bare diamond(001) (2×1) surface, neutral Al atom on C's site, 1.01 nm² surface cell | r2SCAN+rVV10 | bond-averaged d(Al–host) for Al in the surface atomic layer: 1.91 Å | ⟨d(Al–host)⟩, layer 3, between dimer rows: 2.06 Å